CaRuBi2O8 (P2/m), neutral Ca-on-Bi antisite, 24-atom cell by SOGGA => D(E) averaged from about 0.4 eV below to about 0.4 eV above E$_F$ 0.361 states/eV per atom
TiMoAl$_4$ (Imma), (001) facet, 12.1 Å film by r²SCAN => D(E) averaged from about 0.2 eV below to about 0.2 eV above E$_F$ 0.443 states/eV per atom, largest on-site spin moment 0.503 μB
Mg4Al2Ta2SeN7 (Cm), close pair by PBEsol => calculated widest DOS gap near the Fermi level E$_F$ 2.829 eV, calculated energy gap between occupied and unoccupied states 0.000 eV
Ce$_2$Br$_5$ (P2$_1$/m), (001) facet, 13.4 Å film by MS1 => largest on-site spin moment 1.201 μB
Mo$_5$Ag (C2/m) by PBEsol => wavenumber of the lowest-lying optical phonon at the Brillouin zone centre (negative if imaginary) 105.3 cm-1
anti-ReO3-type Na$_3$N by optB88-vdW => D(E) averaged from about 0.4 eV below to about 0.4 eV above E$_F$ 0.649 states/eV per atom
MgPt2In (I4/mmm), (100) surface, 10.4 Å film by PBEsol => work function φ 4.24 eV
Ag$_2$SnSe$_3$ (Fdd2) by PBEsol (remark: doubtful: the k-points may have missed a band edge, or a crossing of bands) => calculated energy gap between occupied and unoccupied states 0.043 eV
Ta$_3$Nb$_3$W$_4$Mo$_4$ (Cmmm) by PET-MAD-S 1.6 (machine-learned potential) => Hill-averaged shear modulus G$_H$ 77.28 GPa, Young's modulus (Voigt–Reuss–Hill average) 201.2 GPa, maximum zone-centre vibrational frequency of the computational cell 215.9 cm-1, Ta$_3$W$_2$Mo$_2$–Nb$_3$W$_2$Mo$_2$ mixing energy (Fmmm endmembers as reference) -2.084 meV atom⁻¹, polycrystalline Poisson's ratio ν (Hill average) 0.302, longitudinal acoustic velocity (polycrystalline average) 4.448 km/s
PdPt$_2$NiGe$_2$ (P3m1), (11-20) facet, 8.0 Å film by r²SCAN => calculated electronic band gap 0.00 eV
MoAl, (100) film, about 8 Å thick, with Ti for the outermost Al by HSE06 => calculated electronic band gap 0.00 eV
tetragonal B2CNi2Tb (100) (I4/mmm), 7.0 Å film by HSE06 => net spin moment 1.04 μB/atom
ZnSiO$_3$ (Ibam), tin substitutional on silicon, 1 in 12 by v2-sregTM => calculated widest DOS gap near the Fermi level E$_F$ 3.073 eV, calculated energy gap between occupied and unoccupied states 3.073 eV
Zr$_5$Pb$_3$As (P6$_3$/mcm) by LDA => D(E) averaged from about 0.4 eV below to about 0.4 eV above E$_F$ 0.528 states/eV per atom
InGaCrAlO$_6$ (R3) by PBEsol+DMFT => largest local d moment surviving at long times in the paramagnet 2.930 μB, largest instantaneous d-shell moment m$_{inst}$ 3.062 μB
stannite Cu$_2$ZnSiTe$_4$, ruthenium substitutional on zinc, 1 in 5 by MACE-MPA-0+D3(BJ) (machine-learned potential) => energy of substitution 1.66 eV
FeCoNi$_2$ (P4/mmm) by r²SCAN => D(E) averaged from about 0.4 eV below to about 0.4 eV above E$_F$ 0.590 states/eV per atom, spin polarization near E$_F$ -53.30 %, largest on-site spin moment 3.047 μB
ScPdIn$_2$ (C2/m), (110) facet, 11.2 Å film by r2SCAN+D3(BJ) => work function φ 3.96 eV
wurtzite MgTe (P63mc), Y substituting for Mg, 1 in 24 by r²SCAN => length of lattice vector a 4.603 Å, unit-cell parameter c 7.461 Å, average distance from the impurity site to the 4 nearest atoms 2.991 Å, relative change in volume per atom 1.230 %
MgZn$_2$Te$_3$ (I-4m2), (100) facet, 8.7 Å film by r²SCAN => conduction band minimum below the vacuum level 3.21 eV
La$_2$PdNi$_3$Ga$_4$ (P-4m2), neutral nickel on the lanthanum site, 30-atom cell, from the pure elements by SOGGA11 (remark: doubtful: it includes the strain energy of another functional's geometry) => energy of formation 2.82 eV
TaCu2Al (P4mm), (110) surface, 6.0 Å film by WC => work function φ 4.14 eV
Sc$_2$AsSb (P4/mmm), (110) facet, 14.0 Å film by WC (remark: doubtful: it includes the strain energy of another functional's geometry) => E$_{surf}$ 0.65 J/m^2
FeCo$_5$Ga$_4$ (P4/mmm), (110) facet, 4.0 Å film by PBEsol => net spin moment 0.70 μB/atom